Calculated properties

Q: What does DFT (r2SCAN) give for ScNi3 in Pm-3m?
A: The largest local moment is 0.30 Bohr magnetons, the μ_0M_s is 0.15 T, the absolute DOS spin polarization at E_F is 78 % and the energy advantage of parallel spin alignment over the best alternative arrangement is 19 meV per magnetic atom.